We ran DD-PBE0 on HSE06 geometries on a Br substitutional on O in monoclinic hafnia (P2<sub>1</sub>/c) (charge 0, spin 1/2, on the O site with 3 Hf at a mean 2.08 Å, about C1 symmetry, nucleus: Hf with 6 O at 2.08 to 2.24 Å and 1 Br at 2.49 Å, with the most spin) (remark: hardly checked against measurements for such a metal; the orbital term is left out, and may be large; the isotropic part lacks core polarization) and found that its isotropic hyperfine coupling constant of ¹⁷⁷Hf is -22.5 MHz and its ¹⁷⁷Hf anisotropic hyperfine parameter b (A∥ = a + 2b) is -7.43 MHz.